DFT results

We ran SevenNet-l3i5 (machine-learned potential) on Ni3Al4 (space group C2/m) and found that its formation energy is -0.5 eV/atom.
We ran DFT-PBE on the (010) facet of Ga3Sn (space group Cm) (5.2 Å film) and found that its average DOS within approximately ±0.2 eV of the Fermi level is 0.609 states/eV per atom.
When La2Zn (space group I4/mcm) is calculated with WC, the average DOS within approximately ±0.4 eV of the Fermi level is 1.221 states/eV per atom.
We ran DFT-PBE on the (100) facet of W2MoSi6 (space group Fmmm) (9.1 Å film) and found that its average DOS within approximately ±0.2 eV of the Fermi level is 0.518 states/eV per atom.
We ran PBE0 on the (11-20) facet of SnSi5 (space group P3m1) (6.0 Å film, hydrogen-capped) and found that its E_vac − E_VBM is 5.6 eV.
When a sheet of CoPAs2Cl2 (space group C2) (1 layer) is calculated with rev-vdW-DF2, the E_vac − E_VBM is 5.2 eV.
When the (001) facet of Nb2VCN2 (space group I4/mmm) (13.4 Å film) is calculated with DFT-r2SCAN, the calculated bandgap is 0.0 eV.
We ran DFT-PBE on the (100) facet of titanium orthosilicate (space group Cmmm) (12.5 Å film) and found that its E_vac − E_VBM is 7.5 eV.
We ran PET-OMAD-S (machine-learned potential) on Al3GaP2As2 (space group Pm) and found that its B0 is 74 GPa.
When the (010) surface of WMo2C3 (space group Cm) (8.7 Å film) is calculated with rev-vdW-DF2, the average DOS within approximately ±0.2 eV of the Fermi level is 0.422 states/eV per atom.
We ran RPBE on the (110) facet of zinc-blende indium arsenide (6.6 Å film) and found that its conduction band minimum below the vacuum level is 4.2 eV. Experiment gives it an electron affinity of 4.9 eV (single crystal, (110) face, photoelectric threshold minus gap).
We ran DFT-PBEsol on the (110) surface of RuRh2Co2 (space group I4/mmm) (5.6 Å film) and found that its work function φ is 5.0 eV.